Computed values

At the r2SCAN level, RuTaO4 (I41md) (bands: r2scan) shows a frontier d-band width W of 2.06 eV, a t_max (frontier d bands) of 0.299 eV and a variation in orbital energy among the frontier d orbitals of 0.74 eV.

According to HSE06, Sr₂La₂O₅ (Cc) has a cell volume per atom of 16 Å3/atom.

According to HSEsol, Cd₂SnSiAs₄ (I4̄) has an E_f of -0.2 eV atom⁻¹.

At the HSE06 level, Ba₇BeGe₈O₂₄ (P1) shows an E_f of -2.3 eV atom⁻¹.

At the HSE06 level, Cu₂ZnSiSe₃S (Cm) shows a valence band complexity factor Nv*K* from HSE06 of 1.2, a minimum effective mass of holes over all directions at the HSE06 level of 0.35 m_e, a HSE06 hole effective mass along the heaviest direction of 1.95 m_e, a smallest HSE06 direct gap between the top two valence bands near the band edge of 0.06 eV, an assured HSE06 complexity factor for holes of 1.2 and an assured HSE06 hole DOS effective mass of 0.72 m_e.

According to r2SCAN, Zn₂SiS₄ (I4̄2m) (remark: no self-trapped carrier was found) has a self-trapping energy of the electron polaron of 0.00 eV.

At the r²SCAN+rVV10 level, CaCd₁₁Zn₄Se₁₆ (I4̄2m) shows a mass density of 5.36 g/cm^3, a decomposition energy ΔEd (compound minus competing phases) of 38 meV/atom and a cohesive energy Ec of 2.90 eV atom⁻¹.

At the DD-r²SCANH with spin-orbit coupling level, Ba₅P₄ (Pnma) shows a calculated energy gap of 1.7 eV.